{"compound": "monoclinic Au4Cu2Zn3(001)", "space_group": "C2/m", "system": "11.8 Å film", "method": "r2SCAN", "work function Φ [eV]": 4.58}